Computed values

We ran r2SCAN+rVV10 with independent particles and HSE06's gap on BaYCuSe3 [Cmcm] (gap: HSE06, wavelength: 589, thickness: 500) and found that its electronic permittivity by independent particles is 6.52.
We ran r²SCAN on LaCoSn intermetallic [P4/nmm] and found that its largest atomic moment is 1.73 μB, its magnetisation is 0.00 T and its size of the spin polarisation at Fermi level is 0.0 %.